DFT results

Ag2HgGeSe4 in I-4 by the study of doping limits (r²SCAN, against HSE06's band edges) => n-type pinning energy below the CBM -0.19 eV, p-type Fermi-level pinning energy above the valence-band maximum 0.32 eV
(103)-oriented AgGaHg2Se4 surface in I-4, No. 82 by r²SCAN+rVV10 => surface energy γ 0.41 J/m2
Bi7WSi8O28 in P1 by DFT-r2SCAN => B_0 94 GPa
Ni5Pt2 in C2/m, No. 12, neutral Ni-site vacancy (V_Ni) by DFT-r2SCAN => M_tot(with vacancy) − M_tot(pristine) -0.47 μ_B